According to r2SCAN, Zr4AsP2 (space group Cmcm, #63) has an electrons per atom (filled shells, P 3p) of 3.7 and a band centre from the Fermi level (filled shells, P 3p) of -4.24 eV. According to r2SCAN, Al2GeO4F2 (space group Pnma) has an electrons per atom (filled shells, O 2p) of 5.1, a band centre from the valence band top (filled shells, O 2p) of -2.50 eV, an electrons per atom (filled shells, F 2p) of 5.7 and a band centre from the valence band top (filled shells, F 2p) of -3.87 eV. According to r2SCAN+rVV10, C30H41KO6Si (space group R3m) has an electrons per atom (filled shells, C 2p) of 2.9, a band centre from the valence band top (filled shells, C 2p) of -5.82 eV, an electrons per atom (filled shells, O 2p) of 4.4 and a band centre from the valence band top (filled shells, O 2p) of -5.19 eV. At the r2SCAN level, SrLaRh2Ga4 (space group Amm2, #38) shows an electrons per atom (filled shells, Ga 4s) of 1.2, a band centre from the Fermi level (filled shells, Ga 4s) of -6.53 eV, an electrons per atom (filled shells, Ga 4p) of 2.1 and a band centre from the Fermi level (filled shells, Ga 4p) of -2.76 eV. According to r2SCAN+U, Fr2MnV2O6Br2 (space group Cmm2) has an electrons per atom (filled shells, Br 4p) of 5.7 and a band centre from the valence band top (filled shells, Br 4p) of -1.11 eV. According to r2SCAN, MgMnN2 (space group R-3m, #166) has an electrons per atom (filled shells, Mn 3d) of 5.0, a band centre from the valence band top (filled shells, Mn 3d) of -3.51 eV, an electrons per atom (filled shells, N 2p) of 4.5 and a band centre from the valence band top (filled shells, N 2p) of -3.42 eV. According to r2SCAN, Fe7Ir (space group Im-3m, #229) has an electrons per atom (filled shells, Fe 3d) of 6.7, a band centre from the Fermi level (filled shells, Fe 3d) of -2.47 eV, an electrons per atom (filled shells, Ir 5d) of 8.1 and a band centre from the Fermi level (filled shells, Ir 5d) of -3.43 eV. According to r2SCAN+rVV10, BaAgN (space group C2/m, #12) has an electrons per atom (filled shells, Ag 4d) of 9.9, a band centre from the Fermi level (filled shells, Ag 4d) of -5.08 eV, an electrons per atom (filled shells, Ba 5p) of 6.0, a band centre from the Fermi level (filled shells, Ba 5p) of -13.93 eV, an electrons per atom (filled shells, N 2p) of 3.7 and a band centre from the Fermi level (filled shells, N 2p) of -5.48 eV. At the r2SCAN level, BaRh5As3 (space group Cmcm) shows an electrons per atom (filled shells, Ba 5p) of 6.0, a band centre from the Fermi level (filled shells, Ba 5p) of -13.37 eV, an electrons per atom (filled shells, Rh 4d) of 8.3, a band centre from the Fermi level (filled shells, Rh 4d) of -2.59 eV, an electrons per atom (filled shells, As 4s) of 1.6 and a band centre from the Fermi level (filled shells, As 4s) of -12.04 eV. According to r2SCAN, Y4Rh3Ga (space group Pmm2, #25) has an electrons per atom (filled shells, Y 4d) of 1.9, a band centre from the Fermi level (filled shells, Y 4d) of -2.04 eV, an electrons per atom (filled shells, Rh 4d) of 8.5, a band centre from the Fermi level (filled shells, Rh 4d) of -2.22 eV, an electrons per atom (filled shells, Ga 4s) of 1.2 and a band centre from the Fermi level (filled shells, Ga 4s) of -6.63 eV. According to r2SCAN, LiCa2MnH6 (space group Fm-3m, #225) has an electrons per atom (filled shells, Mn 3d) of 6.4, a band centre from the valence band top (filled shells, Mn 3d) of -0.54 eV, an electrons per atom (filled shells, H 1s) of 1.5 and a band centre from the valence band top (filled shells, H 1s) of -4.55 eV. According to r2SCAN, SrLaS2F (space group P4/nmm, #129) has an electrons per atom (filled shells, F 2p) of 5.8 and a band centre from the valence band top (filled shells, F 2p) of -3.69 eV. At the r2SCAN+rVV10 level, C15H20N4 (space group C2/m) shows an electrons per atom (filled shells, C 2p) of 2.9, a band centre from the valence band top (filled shells, C 2p) of -5.40 eV, an electrons per atom (filled shells, H 1s) of 0.7, a band centre from the valence band top (filled shells, H 1s) of -5.84 eV, an electrons per atom (filled shells, N 2p) of 3.2 and a band centre from the valence band top (filled shells, N 2p) of -4.64 eV. According to r2SCAN, Ca2Pd3InGe4 (space group P-4m2, #115) has an electrons per atom (filled shells, Pd 4d) of 9.3, a band centre from the Fermi level (filled shells, Pd 4d) of -3.52 eV, an electrons per atom (filled shells, In 5s) of 1.0, a band centre from the Fermi level (filled shells, In 5s) of -6.51 eV, an electrons per atom (filled shells, In 5p) of 2.2 and a band centre from the Fermi level (filled shells, In 5p) of -4.19 eV. At the r2SCAN level, NbRuZn4 (space group F-43m) shows an electrons per atom (filled shells, Nb 4d) of 4.8, a band centre from the Fermi level (filled shells, Nb 4d) of -2.59 eV, an electrons per atom (filled shells, Ru 4d) of 7.7, a band centre from the Fermi level (filled shells, Ru 4d) of -2.58 eV, an electrons per atom (filled shells, Zn 3d) of 9.9 and a band centre from the Fermi level (filled shells, Zn 3d) of -8.11 eV. At the r2SCAN+rVV10 level, Y3GaS (space group P21/m) shows an electrons per atom (filled shells, Y 4d) of 2.0, a band centre from the Fermi level (filled shells, Y 4d) of -2.19 eV, an electrons per atom (filled shells, Ga 4s) of 1.2, a band centre from the Fermi level (filled shells, Ga 4s) of -6.22 eV, an electrons per atom (filled shells, Ga 4p) of 2.6 and a band centre from the Fermi level (filled shells, Ga 4p) of -1.57 eV. According to r2SCAN, Rh2ZrSn (space group Pmmn, #59) has an electrons per atom (filled shells, Rh 4d) of 8.4, a band centre from the Fermi level (filled shells, Rh 4d) of -2.89 eV, an electrons per atom (filled shells, Zr 4d) of 2.9, a band centre from the Fermi level (filled shells, Zr 4d) of -3.15 eV, an electrons per atom (filled shells, Sn 5s) of 1.3 and a band centre from the Fermi level (filled shells, Sn 5s) of -8.77 eV. At the r2SCAN level, VRhAs (space group P-62m, #189) shows an electrons per atom (filled shells, V 3d) of 3.9, a band centre from the Fermi level (filled shells, V 3d) of -1.65 eV, an electrons per atom (filled shells, Rh 4d) of 8.3, a band centre from the Fermi level (filled shells, Rh 4d) of -3.18 eV, an electrons per atom (filled shells, As 4s) of 1.5 and a band centre from the Fermi level (filled shells, As 4s) of -12.64 eV. According to r2SCAN, Cu2Ag3In4 (space group C2/m) has an electrons per atom (filled shells, Cu 3d) of 9.8, a band centre from the Fermi level (filled shells, Cu 3d) of -3.29 eV, an electrons per atom (filled shells, Ag 4d) of 9.8, a band centre from the Fermi level (filled shells, Ag 4d) of -5.24 eV, an electrons per atom (filled shells, In 5s) of 1.3 and a band centre from the Fermi level (filled shells, In 5s) of -5.65 eV. At the r2SCAN+U level, Cs2SrPu3O12 (space group P-1, #2) shows an electrons per atom (filled shells, O 2p) of 4.5 and a band centre from the valence band top (filled shells, O 2p) of -2.41 eV. According to r2SCAN, HfZr2Ni4Bi2Sb2 (space group I-42m) has an electrons per atom (filled shells, Sb 5p) of 3.8 and a band centre from the valence band top (filled shells, Sb 5p) of -2.90 eV. According to r2SCAN, Y7CoS5 (space group Cmcm, #63) has an electrons per atom (filled shells, Y 4d) of 2.1, an electrons per atom (filled shells, Co 3d) of 7.7, a band centre from the Fermi level (filled shells, Co 3d) of -2.06 eV, an electrons per atom (filled shells, S 3p) of 4.6 and a band centre from the Fermi level (filled shells, S 3p) of -5.40 eV. According to r2SCAN, CuScSnS3 (space group P21/m, #11) has an electrons per atom (filled shells, S 3p) of 4.8 and a band centre from the valence band top (filled shells, S 3p) of -3.49 eV. According to r2SCAN, YNi2Rh3 (space group P6/mmm, #191) has an electrons per atom (filled shells, Y 4d) of 2.0, a band centre from the Fermi level (filled shells, Y 4d) of -2.51 eV, an electrons per atom (filled shells, Ni 3d) of 8.8, a band centre from the Fermi level (filled shells, Ni 3d) of -1.78 eV, an electrons per atom (filled shells, Rh 4d) of 8.3 and a band centre from the Fermi level (filled shells, Rh 4d) of -2.79 eV.